HZO (P-1, No. 2), C(Hf), ordered structure, atoms exchanged with the bulk elements; DFT-HSE06 (remark: a hybrid suits this metal reservoir poorly; not checked against measurements); midgap formation energy 8.88 eV; preferred defect charge q with the electron chemical potential at mid-gap 0.00 e; energy of formation for net charge 0 with the electron chemical potential at the VBM 8.88 eV; energy of formation for net charge -1 with the electron chemical potential at the VBM 13.60 eV; energy of formation for net charge -2 with the electron chemical potential at the VBM 18.34 eV